gas-phase dissociation SbCl3(SMe2) → SbCl2(SMe2) + Cl | r2SCAN-D4//ωB97X-D3(BJ) (remark: not checked against measurements) | BDE(0 K) 3.45 eV
InAl3P4 (P-43m), Pd on In's site, an ordered alloy | hybrid DFT (HSE06) | distance between Pd and its nearest neighbor P in the +1 charge state 2.34 Å | palladium displacement from the lattice site in the +1 charge state 0.16 Å | distance between Pd and its nearest neighbor P in the 0 charge state 2.39 Å | palladium displacement from the lattice site in the 0 charge state 0.01 Å | distance between Pd and its nearest neighbor P in the -1 charge state 2.38 Å | palladium displacement from the lattice site in the -1 charge state 0.14 Å
dried amorphous SiO2, with strained, exposed Si and 1.4 free OH per nm², reaction O-H* + Si2Cl6 → O-Si(SiCl3)Cl2* + HCl (first ligand exchange; SiCl3 = trichlorosilyl), 1.45 nm² cell | r2SCAN+rVV10 (remark: this method missed its lab check on barriers; may bind too strongly, as part of the slab is held; one patch of a glass that a learned potential made) | energy barrier relative to the adsorbed reactants 0.88 eV
nitrogen dangling bond with two Si neighbours and one Ga neighbour plus an added F atom, near the interface of Si3N4 grown on the polar faces of Al0.25Ga0.75N, 1.3 Å into the amorphous Si3N4 from interface 1, the metal face, (0001), of Al0.25Ga0.75N against Si3N4 | hybrid DFT (HSE06) (remark: one site in one model; the site was built around H, so may be tight; a lower structure may be missing; the passivant doesn't stay bonded at the defect; the defect moves or rebonds away from this site; not checked against measurements) | F binding energy at fixed charge state q = -1 (free-atom reference, positive = bound) 2.36 eV | E_b vs. free F atom (E_F = E_v + E_g/2 in Al0.25Ga0.75N, > 0 if bound) 2.62 eV | binding energy relative to an isolated F atom with the Fermi level at the conduction band minimum of Al0.25Ga0.75N (positive = bound) 4.48 eV
AP-stacked bilayer HfS2 along the sliding path from AbC AcB to AbC BaC, under a vertical pressure of 2 GPa, sites lettered from the bottom, anions in capitals | rev-vdW-DF2 (remark: not checked against measurements) | max. interlayer shear stress 478 MPa
gallium mononitride, hydrogen–calcium complex (H_i–Ca_Ga), charge +1, spin 1/2, about C1 symmetry, nucleus: Ga with 4 N at 1.93 to 1.95 Å, 4.69 Å from the atom with the most spin | DD-PBE0 on HSE06 geometries | net unpaired spin inside the atomic Voronoi polyhedron 0.003 electrons
Lu + Re system (two neutral atoms in free space), lowest electronic state found, relative to the separate atoms | scalar-relativistic LDA (remark: not checked against measurements) | energy relative to the separated atoms at R = 0.4 Å 10108.1 eV | energy relative to the separated atoms at R = 0.45 Å 7041.2 eV | energy relative to the separated atoms at R = 0.5 Å 4951.5 eV | energy relative to the separated atoms at R = 0.6 Å 2512.8 eV | energy relative to the separated atoms at R = 0.7 Å 1341.3 eV | energy relative to the separated atoms at R = 0.8 Å 751.4 eV
bixbyite In2O3 (Ia-3), Ag on In's site, in its lowest form at each charge | DFT (r2SCAN) (remark: not checked against measurements) | relaxation volume in charge state 0 1.1 Å³ | biaxial strain coefficient of the defect formation energy ((001) plane, tensile positive), lowest value over all orientations, charge state 0 -35 meV/% | maximum dE_f/dε over defect orientations for biaxial tensile strain in the (001) plane, charge state 0 6 meV/% | strain derivative of the defect formation energy for uniaxial stress along [110] (tensile strain positive), charge state 0, minimum over defect orientations -53 meV/% | dE_f/dε for uniaxial stress ∥ [110] (ε > 0 in tension, q = 0, max. over orientations) 57 meV/%
amorphous In-Ga-O with In:Ga = 3:1, O atom (bonded to 2 In and 1 Ga at 1.90 to 2.19 Å), defect-free, quenched sample 6 | HSE06 on r2SCAN geometries (remark: such values missed their lab check; a learned potential made the glass) | C_Q(¹⁷O) 5.13 MHz
amorphous In-Zn oxide (In:Zn = 2:1), O atom (bonded to 3 In; 2.83 Å from the defect) at an O vacancy holding two H (charge +2; as one H on metal and a hydroxyl; the missing O was bonded to 3 In and 1 Zn; nearest metals In at 2.1 Å, In at 2.1 Å, In at 2.6 Å, Zn at 2.9 Å and In at 3.2 Å) | HSE06 on r2SCAN geometries (remark: such values missed their lab check; a learned potential made the glass) | C_Q(¹⁷O) 5.64 MHz
adsorbate-free monoclinic HfO2(-111), reaction Zr(NMe2)4 → Zr(NMe2)3* + NMe2* (dissociative adsorption), 1.31 nm² cell | r2SCAN+rVV10 (remark: not checked against measurements; other bonds change too) | energy change on going from the separated reactants to the product -3.34 eV
bare (110) surface of NiAl, ordered monolayer of the phosphonic acid C2H7O3P (R-PO(OH)2 → RPO3H* + ½ H2, R = ethyl) | rev-vdW-DF2 (remark: this kind of calculation missed its lab check) | packing density with the lower energy per molecule (3.46 vs. 4.33) 4.33 molecules/nm²